Calculated properties

At the DFT (r2SCAN) level, Cu2ZnSiSeS3 (P1) shows a formation energy of -0.63 eV/atom.